Formula	System	Functional	Remark	Result
α-cristobalite SiO2(101) surface with 4.9 single silanol groups per nm²	N atom (in a molecule with no bond to the surface; bonded to 2 C and Si; accepting an H bond from O) of intact adsorbed SiH3(NMe2), areal coverage of 0.61 per square nanometer	r2SCAN+rVV10	-	r(N-C) 1.47 Å; r(N-Si) 1.75 Å; length of the hydrogen bond accepted from oxygen, measured between H and the acceptor 1.67 Å; vertical offset Δz from the highest non-H atom of the pre-adsorption surface 1.8 Å
hydroxyl-terminated wurtzite ZnO(0001) with bridging OH at a surface density of 5.6 nm⁻²	N atom (in C4H12InN2; bonded to 2 C and In, and to Zn of the surface) of the adsorbed product of the step O-H* + In(NMe2)3 → O-In(NMe2)2* + HNMe2, areal coverage of 0.92 per square nanometer	r2SCAN+rVV10	the slab has an unscreened polarization field; the product may have lower forms	r(N-C) 1.46 Å; r(N-In) 2.26 Å; r(N_ads–Zn_surf) 2.01 Å; vertical offset Δz from the highest non-H atom of the pre-adsorption surface 0.9 Å